{"compound": "Sn₆Te₅S", "space_group": "C2/m", "method": "r2SCAN+rVV10", "formation energy per atom [eV/atom]": -0.3}
{"compound": "ScMoF₆", "space_group": "Fm3̄m", "method": "DFT-HSE06", "calculated band gap [eV]": 4.0}
{"compound": "Ca₂Al₂Ge₃", "space_group": "C2/m", "method": "DFT-r2SCAN", "3p orbital population per Al atom (occupied states)": 2.0, "band center ε_3p − EF of occupied Al states [eV]": -4.20, "4s orbital population per Ge atom (occupied states)": 1.5, "band center ε_4s − EF of occupied Ge states [eV]": -8.11, "4p orbital population per Ge atom (occupied states)": 3.5, "band center ε_4p − EF of occupied Ge states [eV]": -2.16}
{"compound": "TiTaMnRu", "space_group": "F-43m", "method": "DFT-r2SCAN", "density of states at the Fermi level with spin-orbit coupling [per eV per atom]": 0.24, "cohesive energy including spin-orbit coupling [eV/atom]": 5.81}
{"compound": "Sr₃CoNbO₇", "space_group": "Cm", "method": "r2SCAN+U", "mh* along b [m_0]": 0.52, "effective mass of holes in the c direction [m_0]": 1.1}
{"compound": "Sc₂SnTe", "space_group": "I4₁/amd", "method": "r2SCAN+rVV10", "unscreened Drude ħω_p [eV]": 2.34, "energy of the lowest plasmon mode [eV]": 15.65, "solar absorptance of an opaque sample [%]": 53, "daylight transmittance of a 10 nm film [%]": 31, "width of the hyperbolic frequency range [eV]": 0.00, "mean ε2 over 800–2500 nm (interband only, no Drude term)": 20}
{"compound": "HfMoO4", "space_group": "C2/m", "method": "r2SCAN+U", "single-crystal elastic constant C44 [GPa]": 102, "single-crystal elastic constant C55 [GPa]": 99.9, "single-crystal elastic constant C66 [GPa]": 38.4, "single-crystal elastic constant C15 [GPa]": 9.9, "single-crystal elastic constant C25 [GPa]": 0.0, "single-crystal elastic constant C35 [GPa]": 0.4}
{"compound": "Ag₅PTe₂Se₄", "space_group": "Amm2", "method": "r2SCAN+rVV10", "density of states at the Fermi level [per eV per atom]": 0.17}
{"compound": "ZrTiCo", "space_group": "P4/nmm", "method": "DFT-r2SCAN", "volume-normalized absorption cross section of a small nanosphere in water (400–700 nm) [μm²/μm³]": 9.2, "volume-normalized absorption cross section of a small nanosphere in water (700–1350 nm) [μm²/μm³]": 4.5}
{"compound": "Rb₃CeSc₂Se₆", "space_group": "C2/m", "method": "r2SCAN+rVV10", "energy separation to the next valence band of the same spin [eV]": 1.43, "energy separation between the spin-up and spin-down valence-band maxima [eV]": 1.39}
{"compound": "RbK₂Tl₃Cl₆", "space_group": "C2/m", "method": "r2SCAN+rVV10", "pressure coefficient of the band gap dE_g/dP [meV/GPa]": -33.0, "calculated dE_g/d ln V [eV]": 0.73, "calculated V(∂Eg^dir/∂V) [eV]": 0.73, "inverse volume compressibility [GPa]": 22.1}
{"compound": "La₄AlGe", "space_group": "F4̄3m", "method": "DFT-r2SCAN", "average Bader volume per La atom [Å^3]": 30.6, "average Bader volume per Al atom [Å^3]": 32.5, "average Bader volume per Ge atom [Å^3]": 34.2}
{"compound": "KGdHgTe₃", "space_group": "Cmcm", "method": "DFT-HSE06", "calculated band gap [eV]": 1.6}
{"compound": "In₂ZrBr₆", "space_group": "P4/mnc", "method": "r2SCAN+rVV10", "me* (∥ ab) [m_0]": 2.0, "electron mass parallel to the c-axis [m_0]": 1.1}
{"compound": "Zr₄GaC₃", "space_group": "P6₃/mmc", "method": "DFT-r2SCAN", "reflectivity (450 nm) [%]": 43, "reflectivity (550 nm) [%]": 47, "reflectivity (633 nm) [%]": 50, "reflectivity (650 nm) [%]": 51}
{"compound": "CaPd₃Bi", "space_group": "Imma", "method": "DFT-r2SCAN", "interband contribution to ε2 at 0.5 eV": 45, "interband contribution to ε2 at 0.75 eV": 31, "interband contribution to ε2 at 1 eV": 34, "interband contribution to ε2 at 1.25 eV": 32, "interband contribution to ε2 at 1.5 eV": 27, "interband contribution to ε2 at 2 eV": 16}
{"compound": "Sr₂Ge₂Bi", "space_group": "P4/mbm", "method": "r2SCAN+rVV10", "6p orbital population per Bi atom (occupied states)": 3.6, "band center ε_6p − EF of occupied Bi states [eV]": -2.52}
{"compound": "Sr₂MgAg₂", "space_group": "C2/c", "method": "DFT-r2SCAN", "plasma frequency [eV]": 3.64, "rms electron group velocity at EF [×10⁵ m/s]": 5.25, "ρ·λ [×10⁻¹⁶ Ω m²]": 21.2, "minimum unscreened plasma frequency [eV]": 3.40, "highest plasma frequency ωp in any direction [eV]": 4.06, "resistivity scaling figure of merit ρλ for the best axis [×10⁻¹⁶ Ω m²]": 17.9}
{"compound": "cadmium iodide", "space_group": "P3̄m1", "method": "r2SCAN+rVV10", "me* (∥ ab) [m_0]": 0.46, "electron mass parallel to the c-axis [m_0]": 1.4}
{"compound": "C₁₄H₁₆N₂S₄", "space_group": "C2/c", "method": "r2SCAN+rVV10 shifted to the HSE06 gap", "direct absorption onset at α = 1 μm⁻¹ [eV]": 4.55, "calculated excess of the optical onset over the energy gap [eV]": 0.17, "direct absorption onset at α = 10 μm⁻¹ [eV]": 4.90, "α at 589 nm (direct transitions only) [per μm]": 0.00, "ideal PCE at 0.5 μm absorber thickness (direct transitions only) [%]": 0.0}
{"compound": "Ti₄NbC₃N₂", "space_group": "R3̄m", "method": "DFT-r2SCAN", "product of resistivity and electron mean free path along the least favourable axis [×10⁻¹⁶ Ω m²]": 18.8}
{"compound": "Sc₃Pd₄P₄", "space_group": "Immm", "method": "DFT-r2SCAN", "volume-normalized absorption cross section of a small nanosphere in water (400–700 nm) [μm²/μm³]": 13, "volume-normalized absorption cross section of a small nanosphere in water (700–1350 nm) [μm²/μm³]": 5.5}
{"compound": "Pb₂As₂Po₅", "space_group": "P3̄m1", "method": "r2SCAN+rVV10", "colour parameter L*": 94, "a*": 0.00, "CIE 1976 b* coordinate": 2, "C* (CIELAB color)": 2}
{"compound": "ErRhSn", "space_group": "P6̄2m", "method": "DFT-r2SCAN", "interband contribution to ε2 at 3 eV": 15, "interband contribution to ε2 at 5 eV": 9.4}